Calculated properties

Stillinger-Weber (force field) gives Hg6TeS5 (No. 157) an elastic constant C44 of 19.92 GPa, a Poisson's ratio (Hill) of 0.344, a longitudinal acoustic velocity (polycrystalline average) of 3.442 km/s, a vt (polycrystal) of 1.679 km/s and a Debye temperature from elastic wave velocities of 188.7 K.